Formula; Symmetry; System; Theory; Q_O (Bader, single atom at r = 3.6 Å from the defect centre) [e]; Q_La (Bader, single atom at r = 4.1 Å from the defect centre) [e]; Mean QTAIM charge q(La) of 2 atoms 4.2 Å from the centre of the defect [e]; Q_La (Bader, single atom at r = 4.3 Å from the defect centre) [e]; Mean QTAIM charge q(O) of 2 atoms 4.3 Å from the centre of the defect [e]; Q_La (Bader, single atom at r = 4.9 Å from the defect centre) [e]
hexagonal La2O3; P-3m1; N on O's site next to Zr on La's site, charge -2, on the O site with 6 La at 2.73 Å; DFT (r2SCAN); -1.38; 2.01; 2.08; 2.05; -1.38; 2.06